Simulation summary

Q: What does PBEsol give for rhombohedral CsGeCl3 (R3m)?
A: The density is 3.46 g/cm³.
Experimentally, CsGeCl3 (hexagonal) has a density of 3.15 g/cm³ (298 K).

Task: estimate the r2SCAN result for NaBO2 (P63/m).
Answer: density 2.10 g/cm³ and cohesive energy 5.61 eV atom⁻¹
In experiments on NaBO2 (R-3c), the density is 2464 kg/m³, or 2.464 g/cm³ (298 K).

Q: What does r²SCAN+rVV10 give for Hg3PoBr4 (P1)?
A: The density is 6.94 g/cm³, the E_hull (compound itself excluded from the hull) is 44 meV atom⁻¹ and the cohesive energy is 1.76 eV atom⁻¹.

Task: estimate the r2SCAN result for La2AgPaO6 (P63/mmc).
Answer: density 7.23 g/cm³ and cohesive energy 6.76 eV atom⁻¹